First-principles data

compound; space group; theory; magnetic moment [μB/atom]
Rb2MnBr6; Fm-3m; DFT-r2SCAN; 0.00